Computed values

Crystal	System	Method	Remark	Ionization energy (IE) of the surface toward which the polarization points [eV]	Ionisation potential at the negatively polarised face [eV]	Depth of the conduction band minimum below the vacuum level of the positive polar face [eV]	Electron affinity (negative polarization face) [eV]	Calculated band gap (counting any surface states) [eV]
freestanding ZrO2 membrane with (011) faces and 8 cation layers, derived from the polar oIII polymorph (Pca2_1)	polar axis c, with 2 × (F⁻ added on the positive face and O replaced by F on the negative face) per 38 Å² cell	one-shot HSE06 on r2SCAN+rVV10 orbitals and geometries	not checked against measurements; it may have no barrier to the lower form; only metastable; the k-mesh can miss a band edge	6.99	6.69	1.94	1.63	5.05